{"compound": "hexagonal manganese carbodiimide", "space_group": "P63/mmc", "method": "HSE06", "remark": "not the ground state", "bulk elastic modulus [GPa]": 102}